{"compound": "AtAu4Cs5", "space_group": "I4/m, no. 87", "method": "DFT (r2SCAN)", "field gradient Vzz (Au) [×10²¹ V/m²]": 0.74, "field gradient's asymmetry (Au)": 0.42, "quadrupole coupling size (Au) [MHz]": 9.85, "highest NQR line (Au) [MHz]": 5.07}
{"compound": "Sc-Pt-In compound Sc4Pt2In", "space_group": "P63/mmc, no. 194", "method": "DFT (r2SCAN)", "field gradient Vzz (Pt) [×10²¹ V/m²]": 12.4, "field gradient's asymmetry (Pt)": 0.00}
{"compound": "Sr6RhPt", "space_group": "Amm2", "method": "r2SCAN+rVV10", "field gradient Vzz (Pt) [×10²¹ V/m²]": -12.4, "field gradient's asymmetry (Pt)": 0.79}
{"compound": "Pt4Sn12Bi", "space_group": "Im-3", "method": "DFT (r2SCAN)", "field gradient Vzz (Pt) [×10²¹ V/m²]": 5.00, "field gradient's asymmetry (Pt)": 0.00}
{"compound": "Tb-Pt-In compound TbPt4In", "space_group": "F-43m, no. 216", "method": "DFT (r2SCAN)", "field gradient Vzz (Pt) [×10²¹ V/m²]": -31.0, "field gradient's asymmetry (Pt)": 0.00}
{"compound": "Ba-Ir-Pt compound Ba8IrPt2", "space_group": "C2/m, no. 12", "method": "DFT (r2SCAN)", "field gradient Vzz (Ir) [×10²¹ V/m²]": -4.55, "field gradient's asymmetry (Ir)": 0.65, "quadrupole coupling size (Ir) [MHz]": 89.9, "highest NQR line (Ir) [MHz]": 48.0, "field gradient Vzz (Pt) [×10²¹ V/m²]": 6.90, "field gradient's asymmetry (Pt)": 0.54}
{"compound": "La-Ru-Rh-Pt compound La6Ru2RhPt", "space_group": "R3, no. 146", "method": "DFT (r2SCAN)", "field gradient Vzz (Pt) [×10²¹ V/m²]": -20.8, "field gradient's asymmetry (Pt)": 0.00}
{"compound": "Ba6IrAg3", "space_group": "P21/c", "method": "DFT (r2SCAN)", "field gradient Vzz (Ir) [×10²¹ V/m²]": -2.17, "field gradient's asymmetry (Ir)": 0.64, "quadrupole coupling size (Ir) [MHz]": 42.9, "highest NQR line (Ir) [MHz]": 22.8}
{"compound": "MoPd3Pt3", "space_group": "P63/m", "method": "DFT (r2SCAN)", "field gradient Vzz (Pt) [×10²¹ V/m²]": -3.65, "field gradient's asymmetry (Pt)": 0.45}
{"compound": "LaOsGe3", "space_group": "I4mm", "method": "DFT (r2SCAN)", "field gradient Vzz (Os) [×10²¹ V/m²]": -3.83, "field gradient's asymmetry (Os)": 0.00}
{"compound": "Mg-Ir-Cu compound Mg2IrCu3", "space_group": "R-3m, no. 166", "method": "DFT (r2SCAN)", "field gradient Vzz (Ir) [×10²¹ V/m²]": -34.2, "field gradient's asymmetry (Ir)": 0.00}
{"compound": "Ag2Hg2Te3O12", "space_group": "P21/c", "method": "DFT (r2SCAN)", "field gradient Vzz (Hg) [×10²¹ V/m²]": -50.3, "field gradient's asymmetry (Hg)": 0.43, "quadrupole coupling size (Hg) [MHz]": 471, "highest NQR line (Hg) [MHz]": 242}
{"compound": "Ca2AlOsO6 (calcium aluminum osmium oxide)", "space_group": "P21/c, no. 14", "method": "DFT (r2SCAN)", "field gradient Vzz (Os) [×10²¹ V/m²]": -1.81, "field gradient's asymmetry (Os)": 0.44, "quadrupole coupling size (Os) [MHz]": 37.7, "highest NQR line (Os) [MHz]": 19.5}
{"compound": "Y3PtTe", "space_group": "P21/m", "method": "r2SCAN+rVV10", "field gradient Vzz (Pt) [×10²¹ V/m²]": -38.4, "field gradient's asymmetry (Pt)": 0.42}
{"compound": "MgIrB", "space_group": "P6222", "method": "DFT (r2SCAN)", "field gradient Vzz (Ir) [×10²¹ V/m²]": 29.3, "field gradient's asymmetry (Ir)": 0.05, "quadrupole coupling size (Ir) [MHz]": 577, "highest NQR line (Ir) [MHz]": 289}
{"compound": "YIr3B4 (yttrium iridium boride)", "space_group": "P63/m, no. 176", "method": "DFT (r2SCAN)", "field gradient Vzz (Ir) [×10²¹ V/m²]": 15.3, "field gradient's asymmetry (Ir)": 0.44, "quadrupole coupling size (Ir) [MHz]": 301, "highest NQR line (Ir) [MHz]": 155}
{"compound": "Ni2Pd2Pt", "space_group": "Immm", "method": "DFT (r2SCAN)", "field gradient Vzz (Pt) [×10²¹ V/m²]": 4.53, "field gradient's asymmetry (Pt)": 0.99}
{"compound": "Na2OsO4 (sodium osmium oxide)", "space_group": "P-62m, no. 189", "method": "DFT (r2SCAN)", "field gradient Vzz (Os) [×10²¹ V/m²]": 12.2, "field gradient's asymmetry (Os)": 0.07, "quadrupole coupling size (Os) [MHz]": 254, "highest NQR line (Os) [MHz]": 127}
{"compound": "Fe-Ni-Pt compound Fe4Ni3Pt", "space_group": "Pmma, no. 51", "method": "DFT (r2SCAN)", "field gradient Vzz (Pt) [×10²¹ V/m²]": 3.30, "field gradient's asymmetry (Pt)": 0.46}
{"compound": "Ba-Ca-Ga compound Ba2Ca3Ga2", "space_group": "C2/m, no. 12", "method": "DFT (r2SCAN)", "field gradient Vzz (Ba) [×10²¹ V/m²]": 4.93, "field gradient's asymmetry (Ba)": 0.71, "quadrupole coupling size (Ba) [MHz]": 28.1, "highest NQR line (Ba) [MHz]": 15.2, "field gradient Vzz (Ga) [×10²¹ V/m²]": -6.27, "field gradient's asymmetry (Ga)": 0.95}
{"compound": "CsHgNbCl6 (cesium mercury niobium chloride)", "space_group": "P312, no. 149", "method": "r2SCAN+rVV10", "field gradient Vzz (Hg) [×10²¹ V/m²]": 3.38, "field gradient's asymmetry (Hg)": 0.00}
{"compound": "VPdPt2", "space_group": "I4/mmm", "method": "DFT (r2SCAN)", "field gradient Vzz (Pt) [×10²¹ V/m²]": 4.53, "field gradient's asymmetry (Pt)": 0.07}
{"compound": "YRuIr2B (yttrium ruthenium iridium boride)", "space_group": "P4/mmm, no. 123", "method": "DFT (r2SCAN)", "field gradient Vzz (Ir) [×10²¹ V/m²]": -15.1, "field gradient's asymmetry (Ir)": 0.73, "quadrupole coupling size (Ir) [MHz]": 297, "highest NQR line (Ir) [MHz]": 161, "field gradient Vzz (B) [×10²¹ V/m²]": 0.11}
{"compound": "ZrPtCuSi2 (zirconium platinum copper silicide)", "space_group": "I-4m2, no. 119", "method": "DFT (r2SCAN)", "field gradient Vzz (Pt) [×10²¹ V/m²]": -4.74, "field gradient's asymmetry (Pt)": 0.00}